DFT results

- amorphous In-Ga oxide (In:Ga = 1:1), metal with a share of the trapped electrons at an O vacancy holding one H (charge -1; with two electrons trapped on metals): r²SCAN ΔSCF (remark: not checked against measurements; a learned potential made the glass; without the cell's charged background, about 0.2 eV higher per unit of positive charge; some sites may ionize in a larger cell; some sites aren't minima in HSE06; some sites include a lasting rearrangement of the glass; most sites are probably less stable than at charge +1) mean Ga 2p core-level binding-energy shift over 24 Ga sites (relative to the Ga mean in the defect-free film) -0.53 eV, Ga 2p XPS binding-energy shift from the element's average in the defect-free film (lowest of 24 sites occupied by Ga) -1.23 eV, maximum ΔEB(Ga 2p) over 24 Ga-occupied sites, referenced to the mean for Ga in the defect-free film 0.18 eV, mean Ga 2p core-level binding-energy shift over the 15 sites bonded to 3 O (relative to the Ga mean in the defect-free film) -0.48 eV, mean Ga 2p core-level binding-energy shift over the 6 sites bonded to 4 O (relative to the Ga mean in the defect-free film) -0.73 eV, mean In 3d core-level binding-energy shift over 36 In sites (relative to the In mean in the defect-free film) -0.46 eV
- diamond cubic Si, In–Te defect pair (InSi–TeSi), charge 0, spin 1/2, about C3v symmetry, nucleus: Te with 3 Si at 2.60 to 2.61 Å and 1 In at 2.85 Å, part of the defect, 2.6 Å from the atom with the most spin: r²SCAN on HSE06 geometries (remark: the cell is far too small for this state) site spin magnetisation (Voronoi-cell integration) 0.020 electrons
- a-In-Ga-O (cation ratio In:Ga = 2:1), O atom (bonded to 4 In; 2.65 Å from the defect) at an O vacancy with one H 4.3 Å away (charge -1; as H on metal; the missing O was bonded to 2 In and 1 Ga; the metals nearest to the vacant site are In at 1.8 Å, In at 2.0 Å, In at 2.2 Å, In at 2.3 Å and In at 3.8 Å): LAK on r²SCAN geometries (remark: such values missed their lab check; a learned potential made the glass; it may ionize in a larger cell; metals trap two of the electrons, and in HSE06 such forms are almost never as stable as charge +1) ¹⁷O QCC (C_Q) -2.59 MHz
- clean m-HfO₂(-111), C atom (in C4H9O; bonded to O and 3 C) of reacted tBuOH (split into C4H9O (on Hf) and H (on O)), adsorbate coverage of 0.76 per nm²: HSE06 ΔSCF on r²SCAN+rVV10 geometries (remark: its lab check passed, but had no case like this; other products may be lower) C 1s binding energy (referenced to the vacuum level of the adsorbate-free surface, calibrated to one measured line) 291.54 eV